Compound, Space group, Case, Functional, Remark, Result
h-BN, -, "pair made of a H interstitial and Be at the B position, at the measured lattice, charge 0, Cs symmetry, atom: the defect's H, with 1 N as neighbours", r²SCAN, -, "maximum eigenvalue of the atom's 3×3 on-site Hessian block (all other atoms frozen) 37.9 eV/Å²; intermediate principal value of the onsite force-constant tensor Φii (all other atoms clamped) 4.27 eV/Å²; smallest eigenvalue of the on-site force-constant matrix with all other atoms held fixed 2.75 eV/Å²; ΔZPE (H − D, harmonic approximation) 90 meV"
cubic diamond (C), -, "pair made of a substitutional O dopant and a substitutional Al dopant, charge 0, Cs symmetry, atom: the defect's O, with 2 C and 1 Al as neighbours", r²SCAN, -, maximum eigenvalue of the atom's 3×3 on-site Hessian block (all other atoms frozen) 47.1 eV/Å²; intermediate principal value of the onsite force-constant tensor Φii (all other atoms clamped) 29.7 eV/Å²; smallest eigenvalue of the on-site force-constant matrix with all other atoms held fixed 19.9 eV/Å²
cubic Sc2O3, -, "pair made of N at the O position and N at the O position, charge +1, C2 symmetry, atom: the other of the defect's two N, with 1 N and 3 Sc as neighbours", r²SCAN, -, maximum eigenvalue of the atom's 3×3 on-site Hessian block (all other atoms frozen) 34.4 eV/Å²; intermediate principal value of the onsite force-constant tensor Φii (all other atoms clamped) 12.2 eV/Å²; smallest eigenvalue of the on-site force-constant matrix with all other atoms held fixed 4.39 eV/Å²
monoclinic ZrO2, -, "pair made of Ga at the Zr position and C at the O position, charge +2, at a 3-fold site of O, C1 symmetry, atom: the defect's C, with 2 O, 1 Ga and 1 Zr as neighbours", r²SCAN, -, maximum eigenvalue of the atom's 3×3 on-site Hessian block (all other atoms frozen) 47.0 eV/Å²; intermediate principal value of the onsite force-constant tensor Φii (all other atoms clamped) 41.1 eV/Å²; smallest eigenvalue of the on-site force-constant matrix with all other atoms held fixed 8.35 eV/Å²
zinc-blende InP, F-43m, "Be on In's site next to O on P's site, charge 0, C3v symmetry, atom: the defect's O, with 3 In as neighbours", r²SCAN, -, maximum eigenvalue of the atom's 3×3 on-site Hessian block (all other atoms frozen) 9.37 eV/Å²; intermediate principal value of the onsite force-constant tensor Φii (all other atoms clamped) 9.36 eV/Å²; smallest eigenvalue of the on-site force-constant matrix with all other atoms held fixed 2.82 eV/Å²
cubic magnesium oxide (MgO), "Fm-3m, no. 225", "pair made of F at the O position and B at the Mg position, charge +2, Cs symmetry, atom: the defect's B, with 3 O and 3 Mg as neighbours", r²SCAN, -, maximum eigenvalue of the atom's 3×3 on-site Hessian block (all other atoms frozen) 42.6 eV/Å²; intermediate principal value of the onsite force-constant tensor Φii (all other atoms clamped) 40.8 eV/Å²; smallest eigenvalue of the on-site force-constant matrix with all other atoms held fixed 17.5 eV/Å²
β-Si3N4, P63/m, "B on Si's site next to P on Si's site, charge +1, C1 symmetry, atom: the defect's B, with 4 N as neighbours", r²SCAN, "the defect has a further local mode, which wasn't calculated", maximum eigenvalue of the atom's 3×3 on-site Hessian block (all other atoms frozen) 24.7 eV/Å²; intermediate principal value of the onsite force-constant tensor Φii (all other atoms clamped) 19.0 eV/Å²; smallest eigenvalue of the on-site force-constant matrix with all other atoms held fixed 10.6 eV/Å²
wurtzite GaN, "P6_3mc, no. 186", "pair made of a Be interstitial and B at the Ga position, charge 0, C1 but nearly Cs symmetry, atom: the defect's B, with 3 N and 1 Be as neighbours", r²SCAN, -, maximum eigenvalue of the atom's 3×3 on-site Hessian block (all other atoms frozen) 38.4 eV/Å²; intermediate principal value of the onsite force-constant tensor Φii (all other atoms clamped) 27.9 eV/Å²; smallest eigenvalue of the on-site force-constant matrix with all other atoms held fixed 16.0 eV/Å²